Simulation summary

According to HSE06, Pd on Si's site in 4H-SiC (P63mc) (4H polytype, charge -1, spin 3/2, on the hexagonal site of Si, about C3v symmetry, nucleus: Pd with 4 C at 2.08 to 2.09 Å, part of the defect and with the most spin) (remark: transition-metal guests' couplings missed their lab check; the orbital term is left out, and may be large) has an axial ¹⁰⁵Pd hyperfine coupling b (A∥ = a + 2b) of 0.50 MHz.
According to PBEsol on HSE06 geometries, Pd on Ge's site in rutile GeO2 (P42/mnm) (charge -1, spin 1/2, about C2h symmetry, nucleus: Pd with 6 O at 1.97 to 2.08 Å, part of the defect and with the most spin) (remark: transition-metal guests' couplings missed their lab check; the orbital term is left out, and may be large) has an axial ¹⁰⁵Pd hyperfine coupling b (A∥ = a + 2b) of -38.4 MHz.